First-principles data

## Hf2InS in R3m
r2SCAN meta-GGA results
mass per unit volume: 10.51 g/cm^3
mean nearest-neighbor separation: 2.659 Å
lattice parameter a: 3.422 Å
lattice constant c: 23.55 Å
mean distance d<sub>avg</sub> of the 3 nearest atoms from the Hf site: 2.525 Å

## TiAgAl<sub>6</sub> in P4/mmm
r2SCAN meta-GGA results
mass per unit volume: 4.119 g/cm^3
mean nearest-neighbor separation: 2.805 Å
lattice parameter a: 3.966 Å
lattice constant c: 8.140 Å
mean distance d<sub>avg</sub> of the 12 nearest atoms from the Ag site: 2.846 Å

## Mg<sub>2</sub>CdZnSe<sub>3</sub>S in Amm2
r2SCAN meta-GGA results
mass per unit volume: 4.094 g/cm^3
mean nearest-neighbor separation: 2.466 Å
lattice parameter a: 4.142 Å
b-axis lattice constant: 8.303 Å
lattice constant c: 11.68 Å
Se–neighbour distance averaged over the 4 closest atoms: 2.552 Å

## YHfPtPd in F-43m
r2SCAN meta-GGA results
mass per unit volume: 12.07 g/cm^3
mean nearest-neighbor separation: 2.940 Å
lattice parameter a: 6.791 Å
mean distance d<sub>avg</sub> of the 8 nearest atoms from the Hf site: 2.940 Å

## HfMoC<sub>2</sub> in R3m
r2SCAN meta-GGA results
mass per unit volume: 10.86 g/cm^3
mean nearest-neighbor separation: 2.211 Å
lattice parameter a: 3.115 Å
lattice constant c: 16.29 Å
mean distance d<sub>avg</sub> of the 6 nearest atoms from the Hf site: 2.295 Å

## InSn<sub>3</sub>C<sub>3</sub>N in Pm
HSE06 hybrid DFT results
mass per unit volume: 6.859 g/cm^3
mean nearest-neighbor separation: 2.153 Å
lattice parameter a: 5.783 Å
b-axis lattice constant: 3.551 Å
lattice constant c: 6.143 Å
β (conventional cell): 90.10 deg

## CaAl<sub>2</sub>C<sub>2</sub> in P-3m1
r2SCAN meta-GGA results
mass per unit volume: 3.025 g/cm^3
mean nearest-neighbor separation: 2.182 Å
lattice parameter a: 3.461 Å
lattice constant c: 6.249 Å
mean distance d<sub>avg</sub> of the 18 nearest atoms from the Ca site: 3.062 Å

## Nb<sub>3</sub>Sc<sub>2</sub>Zn in P4/mmm
r2SCAN meta-GGA results
mass per unit volume: 6.387 g/cm^3
mean nearest-neighbor separation: 2.841 Å
lattice parameter a: 2.860 Å
lattice constant c: 13.80 Å
mean distance d<sub>avg</sub> of the 12 nearest atoms from the Nb site: 2.997 Å

## TiNbAl2 in Pmn21
r2SCAN meta-GGA results
mass per unit volume: 4.943 g/cm^3
mean nearest-neighbor separation: 2.728 Å
lattice parameter a: 4.582 Å
b-axis lattice constant: 5.224 Å
lattice constant c: 5.465 Å
Ti–neighbour distance averaged over the 12 closest atoms: 2.862 Å

## Ba3BeN2O in P4/mmm
r2SCAN meta-GGA results
mass per unit volume: 5.340 g/cm^3
mean nearest-neighbor separation: 2.185 Å
lattice parameter a: 4.053 Å
lattice constant c: 8.803 Å
average distance from the Ba site to the atoms in its nearest-neighbour shell: 2.838 Å

## Sr<sub>2</sub>Ca<sub>2</sub>IBr<sub>7</sub> in Cm
r2SCAN+D3(BJ) results
mass per unit volume: 3.607 g/cm^3
mean nearest-neighbor separation: 2.951 Å
lattice parameter a: 12.85 Å
b-axis lattice constant: 8.816 Å
lattice constant c: 9.946 Å
β (conventional cell): 129.7 deg

## Y<sub>2</sub>MoO<sub>6</sub> in I-42m
HSE06 hybrid DFT results
mass per unit volume: 4.823 g/cm^3
mean nearest-neighbor separation: 1.983 Å
lattice parameter a: 4.075 Å
lattice constant c: 15.33 Å
mean distance d<sub>avg</sub> of the 6 nearest atoms from the Y site: 2.283 Å

## Nb4CN3 in Pmm2
r2SCAN meta-GGA results
mass per unit volume: 8.032 g/cm^3
mean nearest-neighbor separation: 2.230 Å
lattice parameter a: 2.864 Å
b-axis lattice constant: 5.963 Å
lattice constant c: 5.154 Å
mean distance d<sub>avg</sub> of the 6 nearest atoms from the Nb site: 2.238 Å

## Ca<sub>2</sub>AlSbO<sub>6</sub> in C2/m
HSE06 hybrid DFT results
mass per unit volume: 4.893 g/cm^3
mean nearest-neighbor separation: 1.999 Å
lattice parameter a: 9.287 Å
b-axis lattice constant: 5.387 Å
lattice constant c: 5.400 Å
β (conventional cell): 125.3 deg

## KInS<sub>2</sub> in P3m1
HSE06 hybrid DFT results
mass per unit volume: 3.455 g/cm^3
mean nearest-neighbor separation: 2.744 Å
lattice parameter a: 3.920 Å
lattice constant c: 7.874 Å
mean distance d<sub>avg</sub> of the 4 nearest atoms from the K site: 3.042 Å

## Cu2InBSe4 in I-4
r2SCAN meta-GGA results
mass per unit volume: 5.729 g/cm^3
mean nearest-neighbor separation: 2.241 Å
lattice parameter a: 5.515 Å
lattice constant c: 10.84 Å
In–neighbour distance averaged over the 4 closest atoms: 2.595 Å
B–neighbour distance averaged over the 4 closest atoms: 2.094 Å

## Zr<sub>4</sub>Ta<sub>4</sub>Ag<sub>3</sub>Au in I4mm
r2SCAN meta-GGA results
mass per unit volume: 11.62 g/cm^3
mean nearest-neighbor separation: 2.868 Å
lattice parameter a: 4.858 Å
lattice constant c: 19.49 Å
Ag–neighbour distance averaged over the 14 closest atoms: 3.102 Å
Au–neighbour distance averaged over the 14 closest atoms: 3.097 Å

## Sc<sub>3</sub>Al<sub>2</sub>AgSe<sub>8</sub> in R3m
HSE06 hybrid DFT results
mass per unit volume: 4.610 g/cm^3
mean nearest-neighbor separation: 2.511 Å
lattice parameter a: 7.779 Å
lattice constant c: 19.14 Å
Sc–neighbour distance averaged over the 4 closest atoms: 2.662 Å
Al–neighbour distance averaged over the 4 closest atoms: 2.506 Å

## CsRbBr<sub>4</sub> in C2/m
HSE06 hybrid DFT results
mass per unit volume: 3.259 g/cm^3
mean nearest-neighbor separation: 2.964 Å
lattice parameter a: 19.76 Å
b-axis lattice constant: 6.699 Å
lattice constant c: 9.190 Å
β (conventional cell): 115.7 deg

## MnTe2 in P-3m1
rVV10 results
mass per unit volume: 6.408 g/cm^3
mean nearest-neighbor separation: 2.726 Å
lattice parameter a: 3.923 Å
lattice constant c: 6.029 Å
mean distance d<sub>avg</sub> of the 6 nearest atoms from the Mn site: 2.726 Å
measured: MnTe2 (Pa-3): density = 6.15 g/cm³ (from lattice constant)

## In<sub>2</sub>B<sub>4</sub>P<sub>3</sub>Sb<sub>3</sub> in P3m1
r2SCAN meta-GGA results
mass per unit volume: 5.204 g/cm^3
mean nearest-neighbor separation: 2.148 Å
lattice parameter a: 3.775 Å
lattice constant c: 18.90 Å
mean distance d<sub>avg</sub> of the 4 nearest atoms from the B site: 2.231 Å

## TiFe<sub>4</sub>S<sub>4</sub> in I4/m
r2SCAN meta-GGA results
remark: doubtful
mass per unit volume: 4.731 g/cm^3
mean nearest-neighbor separation: 2.374 Å
lattice parameter a: 9.075 Å
lattice constant c: 3.405 Å
Ti–neighbour distance averaged over the 5 closest atoms: 2.515 Å
Fe–neighbour distance averaged over the 5 closest atoms: 2.448 Å

## Rb<sub>2</sub>MgSiS<sub>4</sub> in I-42m
HSE06 hybrid DFT results
mass per unit volume: 2.817 g/cm^3
mean nearest-neighbor separation: 2.456 Å
lattice parameter a: 8.041 Å
lattice constant c: 6.411 Å
mean distance d<sub>avg</sub> of the 14 nearest atoms from the Rb site: 3.593 Å

## IrGe in R-3m
r2SCAN meta-GGA results
mass per unit volume: 13.12 g/cm^3
mean nearest-neighbor separation: 2.457 Å
lattice parameter a: 4.045 Å
lattice constant c: 14.19 Å
mean distance d<sub>avg</sub> of the 7 nearest atoms from the Ir site: 2.592 Å